r²SCAN predicts that orthorhombic Cu₆ScY₅ (Immm) has a formation energy of -0.22 eV per atom.